Simulation summary

* ZrTaIr6 (P4/mmm): r2SCAN per-atom electron population of the occupied Zr(4d) states 3.1, occupied Zr 4d band centre relative to E_F -3.36 eV, per-atom electron population of the occupied Ta(5d) states 3.9, occupied Ta 5d band centre relative to E_F -3.65 eV, per-atom electron population of the occupied Ir(5d) states 7.9, occupied Ir 5d band centre relative to E_F -3.29 eV
* U2Ni3CuSi4 (P-4m2): r2SCAN per-atom electron population of the occupied Cu(3d) states 9.6, occupied Cu 3d band centre relative to E_F -3.92 eV, per-atom electron population of the occupied Si(3p) states 2.9, occupied Si 3p band centre relative to E_F -3.57 eV